Calculations on interstitial F in wurtzite BeO in P63mc (charge -1) with PBEsol (partly with r²SCAN force constants) + T-matrix (remark: not checked against measurements; the defect's scattering is probably a little low; a charged defect's resonance can depend on the cell's size) yield a frequency of the lowest phonon-scattering resonance, sharp or broad, determined from scattering phase shifts of 6.8 THz.
With rev-vdW-DF2, we obtain for adsorbed CHCHC on Ru(0001) with preadsorbed O at 9.8 atoms/nm² (A = 1.02 nm²) a shortest adsorbate-to-substrate C–Ru bond distance of 1.98 Å, a maximum C–C bond distance in the adsorbate of 1.43 Å and an adsorbate C–H bond length of 1.10 Å.
Calculations on V_O + H near the interface of a-HfO<sub>2</sub> on a-Al<sub>2</sub>O<sub>3</sub> (distance from interface 1 into the amorphous Al<sub>2</sub>O<sub>3</sub>: 0.1 Å) with HISS (remark: one site in one model; the defect moves or rebonds away from this site; a lower structure may be missing; the passivant doesn't stay bonded at the defect; its depth differs with its charge; not checked against measurements) yield an E<sub>reaction</sub> (passivation, H<sub>2</sub> reservoir) at E<sub>F</sub> = E<sub>midgap</sub> of amorphous HfO<sub>2</sub>, negative for exothermic of -0.42 eV.
Calculations on a vacuum-separated ZrO<sub>2</sub> (101) slab containing 8 cation planes and constructed from the non-centrosymmetric orthorhombic structure (space group Pca2_1) (P ∥ c, 3 × (O → NH) per face, 37 Å² cell) with r²SCAN+rVV10 (remark: not checked against measurements; it may have no barrier to the lower form; only metastable) yield an average cation–NH bond length for 3-fold coordinated NH on the positive polar surface of 2.23 Å, an average QTAIM charge of NH with 3 cation neighbors at the surface with positive polarization charge of -1.19 e, an average cation–NH<sub>2</sub> bond length for 2-fold coordinated NH<sub>2</sub> on the positive polar surface of 2.35 Å, an average QTAIM charge of NH<sub>2</sub> with 2 cation neighbors at the surface with positive polarization charge of -0.68 e, an average bond length d<sub>avg</sub> of O coordinated to 2 metal atoms at the surface with positive polarization charge of 2.00 Å and an average Bader charge on O atoms bonded to 2 cations at the positively polarized surface of -1.26 e.